Computed values

the gas-phase reaction Al(NH2)2(NMe2) → Al(NH2)(NMe2) + NH2 by a collision-limit estimate on PBE0-D3(BJ) (remark: not checked against measurements) → log₁₀ of the upper-bound high-pressure-limit rate coefficient in s⁻¹ at 200 °C -28.7, log₁₀ of the upper-bound high-pressure-limit rate coefficient in s⁻¹ at 300 °C -20.6, log₁₀ of the upper-bound high-pressure-limit rate coefficient in s⁻¹ at 400 °C -14.8
gas-phase reaction RuCp(allyl)(CO) → RuCp(allyl) + CO by a collision-limit estimate on r²SCAN-D4//PBE0-D3(BJ) (remark: not checked against measurements) → log₁₀ of the upper-bound high-pressure-limit rate coefficient in s⁻¹ at 200 °C -7.6, log₁₀ of the upper-bound high-pressure-limit rate coefficient in s⁻¹ at 300 °C -3.1, log₁₀ of the upper-bound high-pressure-limit rate coefficient in s⁻¹ at 400 °C 0.1
gas-phase reaction [ZnH(OH)]2 → 2 ZnH(OH) by a collision-limit estimate on PBE0-D3(BJ) (remark: not checked against measurements) → log₁₀ of the upper-bound high-pressure-limit rate coefficient in s⁻¹ at 200 °C 1.4, log₁₀ of the upper-bound high-pressure-limit rate coefficient in s⁻¹ at 300 °C 4.2, log₁₀ of the upper-bound high-pressure-limit rate coefficient in s⁻¹ at 400 °C 6.1
gas-phase reaction CaMe2 → CaMe + Me by a collision-limit estimate on ωB97M(2)//PBE0-D3(BJ) (remark: not checked against measurements) → log₁₀ of the upper-bound high-pressure-limit rate coefficient in s⁻¹ at 200 °C -6.0, log₁₀ of the upper-bound high-pressure-limit rate coefficient in s⁻¹ at 300 °C -2.1, log₁₀ of the upper-bound high-pressure-limit rate coefficient in s⁻¹ at 400 °C 0.7